{"compound": "spinel ZnGa2O4", "system": "N dopant on an O site, dopant: N, 12.5%", "method": "LDA", "net spin moment of the cell [μB]": 1, "largest spin moment on one atom [μB]": 0.218}
{"compound": "Ga2NAs", "space_group": "No. 31", "system": "(1 0 0) face, slab thickness = 5.4 Å", "method": "PBEsol", "surface energy [J/m²]": 0.80}
{"compound": "BN", "space_group": "No. 187", "system": "neutral H in an interstitial position, supercell size: 36 atoms, chemical potential limit: B-rich", "method": "PBEsol", "remark": "doubtful: it includes the strain energy of another functional's geometry", "defect formation energy [eV]": 3.09}
{"compound": "HfZrN", "space_group": "No. 65", "system": "(0 1 0) face, slab thickness = 11.5 Å", "method": "PBE", "density of states within about 0.2 eV of the Fermi level [states/eV per atom]": 0.703}